Calculated properties

cubic Bi2Rh3S2 (I213, #199) by optB88-vdW → average DOS within approximately ±0.4 eV of the Fermi level 0.506 states/eV per atom
B2 CoFe (Pm-3m) by PBEsol → average DOS within approximately ±0.4 eV of the Fermi level 0.875 states/eV per atom, spin polarisation near the Fermi level -64.44 %, maximum atom-resolved spin moment 2.750 μ_B; vs measured: ordered moment 2.9 μB (for Fe)
orthorhombic GeSi6C (Amm2, #38), P at the Si position (P_Si) (next to 1 C), 1 in 24 by GFN1-xTB (tight binding) → average DOS within approximately ±0.4 eV of the Fermi level 0.150 states/eV per atom
trigonal MoVP2 (P-3m1, #164), neutral P on the Mo site (P_Mo), 36-atom cell by r²SCAN → average DOS within approximately ±0.4 eV of the Fermi level 0.480 states/eV per atom